{"formula": "NaCd₄As₃", "sg": "#166", "case": "(112̄0) slab, d_slab = 11.1 Å", "xc": "DFT-r2SCAN", "electron affinity χ [eV]": 4.53}
{"formula": "Pb₂CdSTe₂", "sg": "#164", "case": "(112̄0) slab, d_slab = 10.8 Å", "xc": "DFT-HSE06", "electron affinity χ [eV]": 3.59}
{"formula": "lanthanum diarsenide (LaAs₂)", "sg": "#14", "case": "(001) slab, d_slab = 15.2 Å", "xc": "HISS+SOC", "electron affinity χ [eV]": 3.18}
{"formula": "MgCu2SiS2Se2", "sg": "Fmm2", "case": "(110) surface, 8.3 Å film", "xc": "DFT-r2SCAN", "electron affinity χ [eV]": 4.30}
{"formula": "titanium orthosilicate (TiSiO₄)", "sg": "#14", "case": "(010) slab, d_slab = 8.8 Å", "xc": "optPBE-vdW", "electron affinity χ [eV]": 5.69}
{"formula": "Ga₂BAs₂Sb", "sg": "#44", "case": "(100) slab, d_slab = 7.8 Å", "xc": "DFT-r2SCAN", "electron affinity χ [eV]": 4.41}
{"formula": "CdSiP2", "sg": "I-42d", "case": "(110) surface, 14.0 Å film", "xc": "DFT-PBEsol", "electron affinity χ [eV]": 4.43}
{"formula": "YGaSe₂", "sg": "#166", "case": "(112̄0) slab, d_slab = 10.1 Å", "xc": "DFT-r2SCAN", "electron affinity χ [eV]": 3.34}
{"formula": "RhAsTe", "case": "(001)-oriented film, around 12 angstroms thick, outermost arsenic swapped out for phosphorus", "xc": "WC", "electron affinity χ [eV]": 4.79}
{"formula": "Sb2S3", "sg": "P-1", "case": "sheet, 1 layer", "xc": "r2SCAN+D3(BJ)", "electron affinity χ [eV]": 3.15}
{"formula": "Rb2NiSb2", "case": "(100) film, about 7 Å thick (on the ordered crystal's own axes), with P for the outermost Sb", "xc": "DFT (LDA)", "electron affinity χ [eV]": 1.34}
{"formula": "Cu₂CdSiS₄", "sg": "#121", "case": "(100) slab, d_slab = 8.1 Å", "xc": "HISS", "electron affinity χ [eV]": 5.16}